Computed values

Within PBE+D3(BJ), TaW₃S₄Se₄ [P3m1] (-0.5% uniaxial strain along [1-100]) is found to have a lattice constant a of 3.242 Å, a lattice constant c of 24.82 Å, a density of 8.625 g/cm³, a mean distance to the nearest neighbour of 2.472 Å, a shortest distance from Ta to its first shell of neighbours of 2.451 Å and a longest distance from Ta to its first shell of neighbours of 2.456 Å. MoReS₃Se [P3m1] (-3% uniaxial strain along [1-100]) was studied in PBE+D3(BJ), where its volume equals 17.2 Å³/atom. Within PBE+D3(BJ), K₂NaAlF₆ (dipotassium sodium hexafluoroaluminate) [Fm3̄m] (-1% biaxial strain in the (111) plane) is found to have a mean electron mass of 0.53 m_e. ordered W₀.₇₅Mo₀.₂₅O₃ [P4/mmm] (+1.12% shear strain between [100] and [001]) was studied in r²SCAN, where its mean distance to the nearest neighbour equals 1.901 Å, its shortest distance from W to its first shell of neighbours equals 1.902 Å and its longest distance from W to its first shell of neighbours equals 1.907 Å. CoAuSi₂As₂ [R3m] was studied in PBE (remark: doubtful: it includes the strain energy of another functional's geometry), where its energy of formation equals 0.13 eV/atom. Within WC, LiCrRu₂ [Fm3̄m] (+1% biaxial strain in the (001) plane, other dimensions held) is found to have a density of states within about 0.2 eV of the Fermi level of 0.833 states/eV per atom and a mean Fermi velocity of 3.404 10⁵ m/s. Within PBE, WMoO6 [Cmm2] (-3% uniaxial strain along [001]) (remark: doubtful) is found to have a mean electron mass of 0.51 m_e. Within HSE06@PBE, AlB2N3 [Cmcm] is found to have a theoretical band gap of 4.77 eV. Within SevenNet-0 (machine-learned potential), HfZr3O8 [R-3m] is found to have a volume of 11.3 Å³/atom. Within PBEsol, NaLaZr₂O₆ [I4̄2m] is found to have an energy of formation of -3.24 eV/atom. Within r²SCAN, Cu₂NiInF₇ [Imma] is found to have a net moment of 0.00 μB/atom. Li₂MgSb₂O₇ [I4/mmm] (at 9 GPa) was studied in PET-OMAD-S+D3(BJ) (machine-learned potential), where its volume equals 10.1 Å³/atom. ThCdSe₃ [Cmcm] was studied in LDA (remark: doubtful: it includes the strain energy of another functional's geometry), where its energy of formation equals -1.24 eV/atom. Within PET-OMAD-S (machine-learned potential), Nb3V3GaGe [R3] is found to have a bulk modulus of 157 GPa. NaSc₂AgO₄ [C2/m] was studied in SevenNet-0 (machine-learned potential), where its lowest optical phonon at the zone centre (negative if imaginary) equals 61.19 cm⁻¹. Within r²SCAN, ordered Sc₀.₆In₀.₄N [C2/m] (+1% uniaxial strain along [001]) is found to have a theoretical smallest direct gap of 1.750 eV.